First-principles data

We ran SevenNet-l3i5 (machine-learned potential) on SnSrP$_{2}$O$_{8}$ in C2/m and found that its Voigt–Reuss–Hill shear modulus is 40.62 GPa, its Hill Young's modulus E$_{H}$ is 101.0 GPa, its isotropic Poisson ratio (VRH) is 0.243, its polycrystalline longitudinal elastic wave velocity v$_{l}$ is 5.514 km/s, its transverse elastic wave velocity in the polycrystal is 3.214 km/s and its θ$_{D}$^el is 441.0 K. We ran PBEsol+D3 on AgLiSO$_{4}$ in I$\bar{4}$ and found that its Voigt–Reuss–Hill shear modulus is 3.57 GPa, its Hill Young's modulus E$_{H}$ is 10.46 GPa, its second-order elastic constant C$_{11}$ is 59.87 GPa, its second-order elastic constant C$_{12}$ is 42.00 GPa and its second-order elastic constant C$_{13}$ is 47.75 GPa.